Calculated properties

With r2SCAN, we obtain for an In atom (bonded to 6 O; to 5 O without the defect; 2.53 Å from the defect) at interstitial H (charge +1; as a hydroxyl; nearest metals Zn at 2.3 Å, In at 2.5 Å, Zn at 2.6 Å, Ga at 2.6 Å and Zn at 2.8 Å) in glassy InGaZnO4 (remark: such values missed their lab check, which had only other elements; a learned potential made the glass) a ¹¹⁵In quadrupole coupling C_Q (eQV_zz/h) of -222 MHz and an electric-field-gradient (EFG) asymmetry η of 0.30.